DFT results

Task: estimate the DFT-r2SCAN result for the AuSn4Sb (010) surface (C2/c) (8.7 Å film).
Answer: work function Φ 4.7 eV